DFT results

When a vacancy–vacancy defect pair (V(Zn)–V(Zn)) in monoclinic indium gallium zinc oxide InGaZnO4 in P2/m (ordered cation arrangement, most stable geometry at each charge q) is calculated with DD-r²SCAN (remark: not checked against measurements), the relaxation volume (charge -1, Fermi level at the valence band top) is -0.8 Å³ and the relaxation volume (charge -1, Fermi level at the conduction band bottom) is -4.5 Å³.

When a magnesium–nitrogen defect pair (Mg(Si)–N(O)) in alpha-quartz SiO2 (charge 0, spin 1/2, about C1 symmetry, nucleus: Si with 3 O at 1.59 to 1.62 Å and 1 N at 1.79 Å, 1.79 Å from the atom with the most spin) is calculated with PBEsol on HSE06 geometries (remark: the isotropic part lacks core polarization), the isotropic ²⁹Si hyperfine coupling a is 28.5 MHz and the axial ²⁹Si hyperfine coupling b (A∥ = a + 2b) is -1.42 MHz.

When the jump of one solute Si atom into a neighboring Ru vacancy in Ru in P63/mmc (2.7 Å jump with fractional vector 1, 1, 0) is calculated with r²SCAN + a wind-force scattering model (remark: this method missed its lab check; its sign is often wrong in transition metals), the electron-wind coefficient K, the wind's effective charge times the resistivity (negative if pushed along the electron flow) (current along the jump) is 98 μΩ cm.

When a free-standing HfO2 slab (parent phase: polar orthorhombic Pca21, orientation: (101), cation layers: 8) (polar axis along c, 3 O per surface replaced by 2 F each, per 36 Å² cell) is calculated with r²SCAN+rVV10 (remark: not checked against measurements; it may have no barrier to the lower form; only metastable), the mean bond length in cation layer 1 (counted from the polarization's positive face) is 2.038 Å, the mean bond length in cation layer 2 (counted from the polarization's positive face) is 2.137 Å, the mean bond length in cation layer 3 (counted from the polarization's positive face) is 2.120 Å, the mean bond length in cation layer 4 (counted from the polarization's positive face) is 2.115 Å, the mean bond length in cation layer 5 (counted from the polarization's positive face) is 2.111 Å and the mean bond length in cation layer 6 (counted from the polarization's positive face) is 2.133 Å.